DFT results

intermetallic MoRu6 (C2/m), (001) surface plane, 11.9 Å thick film
functional: PBEsol
computed band gap: 0.0 eV

strontium tin sulfide Sr4SnS5 (I4/m)
functional: r2SCAN
absorption edge at α = 10 μm⁻¹: 1.840 eV
n at 193 nm: 1.855
Im(ñ) at 193 nm: 1.223

Ru2LaSi2N (I4/mmm), (100) surface plane, 6.1 Å thick film
functional: SCAN+rVV10
remark: doubtful: it includes the strain energy of another functional's geometry
E_surf: 2.3 J/m2

In2Ga3P4As (Cm), (010) surface, 4.0 Å film
functional: HSE06
conduction band minimum below the vacuum level: 3.4 eV

lanthanum iridium cobalt phosphide LaIrCoP2 (I-4m2), neutral C in an interstitial position (C_i), 25-atom supercell
functional: r2SCAN
max. displacement of host atoms: 0.045 Å

palladium telluride Pd20Te7 (R-3), I dopant on a Te site (I_Te) (12-fold site), on 1 of 14 sublattice sites
functional: rMS-RPBEl
remark: doubtful: it includes the strain energy of another functional's geometry
substitutional energy: 1.9 eV

ordered AlAs0.2Sb0.8 (I-4), neutral vacancy on the Al sublattice (V_Al) (next to 4 Sb), 40-atom supercell
functional: HSE06
remark: doubtful
computed widest gap in the density of states around E_F: 1.008 eV
total magnetic moment per cell: 3 μ_B
largest single-site spin moment (m_max): 0.331 μ_B

MoTiSi2C4 (P3m1)
functional: r2SCAN
a-axis lattice constant: 3.163 Å
c-axis lattice parameter: 10.79 Å

lanthanum iron fluoride LaFeF6 (Fm-3m)
functional: PBEsol
largest single-site spin moment (m_max): 4.062 μ_B

Y2C electride (R-3m), (10-11) surface, 6.1 Å film
functional: PBEsol
density of states N(E) averaged over approximately E_F ± 0.2 eV: 1.340 states/eV per atom

diiron carbide, (010)-oriented slab, thickness ≈ 10 Å, Mn substituted for the outermost Fe
functional: PBEsol
magnetic moment per atom: 1.0 Bohr magnetons per atom

PbGe2F6 (C2/m), (010) surface plane, 6.9 Å thick film
functional: PBEsol
remark: doubtful: the cells may differ in a second way, such as a distortion that only some of them made, so their differences needn't come from the stated change
conduction band minimum below the vacuum level: 2.4 eV

Ni3CuSn3 (Cm), (010) surface, 8.1 Å film
functional: MACE-MPA-0 (machine-learned potential)
E_surf: 0.9 J/m2

intermetallic V7Pt (I4/mmm), Nb dopant on a vanadium site (Nb_V) (next to 4 Pt and 10 V), on 1 of 28 sublattice sites
functional: r2SCAN
density of states N(E) averaged over approximately E_F ± 0.4 eV: 0.861 states/eV per atom

AgCuIn2S4 (I-42m)
functional: PBEsol
mean atomic volume: 22 Å³ per atom

calcium palladium arsenide CaPdAs2 (Cmcm), (001) surface plane, 4.6 Å thick film
functional: HSE06
computed band gap: 0.0 eV

tantalum iridium silicide TaIrSi (Pnma), (001) surface plane, 14.5 Å thick film
functional: HSE06
work function Φ: 4.5 eV

VCo4Al5 (P4/mmm)
functional: PET-OMat-S (machine-learned potential)
mean atomic volume: 12 Å³ per atom

InZrSeS (R3m), (11-20) surface plane, 5.4 Å thick film
functional: SCAN+rVV10
remark: doubtful: it includes the strain energy of another functional's geometry
E_surf: 0.7 J/m2

calcium nickel germanide Ca2Ni2Ge (C2/c), (010) surface plane, 11.0 Å thick film
functional: r2SCAN
E_surf: 1.1 J/m2

SrLa2S2F4 (I4/mmm), (100) surface, 6.0 Å film
functional: r2SCAN+SOC
E_surf: 1.0 J/m2

K2SnHfSe4 (P2/m), Sb substituting for Sn, 1 in 4
functional: r2SCAN
substitutional energy: 1.0 eV

intermetallic Sc4Pd2NiZn (R-3m)
functional: HSE03
density of states N(E) averaged over approximately E_F ± 0.2 eV: 0.625 states/eV per atom

WC-type ZrSe, neutral H in an interstitial position (H_i), 54-atom supercell
functional: BEEF-vdW
density of states N(E) averaged over approximately E_F ± 0.4 eV: 0.230 states/eV per atom

WNiLaNaO6 (P21/m), Mn dopant on a Na site (Mn_Na), on 1 of 4 sublattice sites
functional: HSE06
computed widest gap in the density of states around E_F: 3.495 eV
computed HOMO-LUMO gap: 0.000 eV
total magnetic moment per cell: 12 μ_B
largest single-site spin moment (m_max): 4.424 μ_B

intermetallic RbK2Bi (P-6m2), (11-20) surface plane, 15.4 Å thick film
functional: PBEsol
remark: doubtful
work function Φ: 2.7 eV

indium gallium aluminum phosphide InGa2Al3P6 (P3m1), neutral vacancy on the In sublattice (V_In), 48-atom supercell
functional: r2SCAN+rVV10
largest single-site spin moment (m_max): 0.420 μ_B

nickel aluminum silicide Ni12AlSi3 (P4/mmm)
functional: r2SCAN
E_f: -0.4 eV per atom

strontium cadmium bismuth antimonide Sr2CdBiSb (Cmc21)
functional: TASK
computed band gap: 1.2 eV

intermetallic Au3In4Sn2 (I-4m2), (100) surface plane, 4.6 Å thick film
functional: r2SCAN+SOC
work function Φ: 4.2 eV

RhPt3 (R-3m), (10-10) surface, 7.9 Å film
functional: HSE06
remark: doubtful: it includes the strain energy of another functional's geometry
E_surf: 2.0 J/m2

bismuth sulphide (R-3c)
functional: PBEsol+D3(BJ)
computed band gap: 1.1 eV
observed: Bi2S3 (orthorhombic, Pnma): band gap = 1.3 eV